DFT results

Within the study of adsorption in BEEF-vdW (on RPBE's structures), a Pd21PtGe8Te6(001) slab in Cm (slab: large) is found to have a Bayesian error estimate σ for the adsorption energy of sulfur (BEEF-vdW) of 0.24 eV.